An In atom (bonded to 6 O at 2.10 to 2.56 Å) in amorphous InGaZnO₄ generated with a cooling rate of 270 K/ps (defect-free, quenched sample 1) was studied in LAK on r2SCAN geometries (remark: such values missed their lab check, which had only other elements; a learned potential made the glass), where its quadrupole coupling C_Q of ¹¹⁵In equals 171 MHz.